With DFT-PBE, we obtain for a sheet of AgInI2 (+0.8% uniaxial strain along a shortest lattice vector) a strain energy of 0.076 meV/atom and a uniaxial stress as force per unit width (positive for tension) of 0.092 N/m. With SevenNet-l3i5 (machine-learned potential), we obtain for ordered Hg0.5Zn0.5Se0.5Te0.5 (space group R3m, #160) (-2% biaxial strain in the (10-10) plane) a strain energy of 4.466 meV/atom and a mean biaxial stress (tension positive) of -1.180 GPa.